Calculated properties

ordered Mg₀.₅Cd₀.₂₅Zn₀.₂₅O [Cm, monoclinic] by MACE-MPA-0 (machine-learned potential) => formation energy per atom -2.04 eV atom⁻¹
YNi₄B [P6/mmm, hexagonal] by PBE (remark: doubtful: it includes the strain energy of another functional's geometry) => formation energy per atom -0.47 eV atom⁻¹
ordered Ti₀.₅Zr₀.₅O₂ [P2₁, monoclinic] by r²SCAN (remark: doubtful: it includes the strain energy of another functional's geometry) => formation energy per atom -3.52 eV atom⁻¹; vs experiment: ZrTiO4 (Pbcn): formation enthalpy = -2024.1 kJ/mol (298 K)
Ti₂PtNiSi₂ [P2₁/m, monoclinic] by MACE-MPA-0 (machine-learned potential) => formation energy per atom -0.93 eV atom⁻¹
ordered Na₂MgSe₁.₅S₀.₅ [Fmm2, orthorhombic] by MACE-MPA-0 (machine-learned potential) => formation energy per atom -1.10 eV atom⁻¹
CaMgCdS₃ [P6̄2m, hexagonal] by PET-OMat-S (machine-learned potential) => formation energy per atom -1.23 eV atom⁻¹
BC2N [P2221] by PBE (remark: doubtful: it includes the strain energy of another functional's geometry) => formation energy per atom -0.15 eV atom⁻¹
WHfSe₄ [Cm, monoclinic], 2D sheet, thickness 1 layer by r²SCAN+rVV10 (remark: doubtful: it includes the strain energy of another functional's geometry) => formation energy per atom -0.79 eV atom⁻¹
Al₅InP₃As₃ [Cm, monoclinic] by r²SCAN => formation energy per atom -0.62 eV atom⁻¹
ordered Mo₀.₅W₀.₅O₃ [P4mm, tetragonal] by PBE => formation energy per atom -2.04 eV atom⁻¹
Zr2TiMoSi8 [P2] by AM05 => formation energy per atom -0.66 eV atom⁻¹
NbSnSeS₃ [Pm, monoclinic], 2D sheet, thickness 1 layer by rVV10 (remark: doubtful: it includes the strain energy of another functional's geometry) => formation energy per atom -0.60 eV atom⁻¹
SnCuO₂ [P4mm, tetragonal], 2D sheet, thickness 1 layer by MACE-MPA-0 (machine-learned potential) (remark: doubtful: it includes the strain energy of another functional's geometry) => formation energy per atom -0.96 eV atom⁻¹
MnP-type PdGe by WC => formation energy per atom -0.48 eV atom⁻¹
In₂AlAs₃ [Imm2, orthorhombic] by PBE+D3(BJ) (remark: doubtful: it includes the strain energy of another functional's geometry) => formation energy per atom -0.25 eV atom⁻¹
ordered Hf₀.₅Ti₀.₅MoS₂Te₂ [P3m1, trigonal] by LDA (remark: doubtful: it includes the strain energy of another functional's geometry) => formation energy per atom -0.89 eV atom⁻¹
ordered Li₉Si₂.₅Ge₁.₅ [P3m1, trigonal] by PET-OMat-S (machine-learned potential) => formation energy per atom -0.29 eV atom⁻¹
CaSb₂ [Cmcm, orthorhombic] by MACE-MPA-0 (machine-learned potential) => formation energy per atom -0.62 eV atom⁻¹
CrGe₂Se₃ [Immm, orthorhombic] by SCAN (remark: doubtful: it includes the strain energy of another functional's geometry) => formation energy per atom -0.32 eV atom⁻¹
ordered Ga₀.₈Al₀.₂Sb₀.₄As₀.₆ [Cm, monoclinic] by PBE+D3(BJ) (remark: doubtful: it includes the strain energy of another functional's geometry) => formation energy per atom -0.22 eV atom⁻¹
Ba₂HfSi₂O₈ [P4bm, tetragonal] by SevenNet-0 (machine-learned potential) => formation energy per atom -3.14 eV atom⁻¹
Janus SnSSe [P3m1, trigonal], 2D sheet, thickness 1 layer by rev-vdW-DF2 => formation energy per atom -0.34 eV atom⁻¹
BaGa₄Sn [P3m1, trigonal] by PET-OMat-S (machine-learned potential) => formation energy per atom -0.26 eV atom⁻¹
Li₃AuH₄O₄ [Cm, monoclinic] by MACE-MPA-0+D3(BJ) (machine-learned potential) => formation energy per atom -1.40 eV atom⁻¹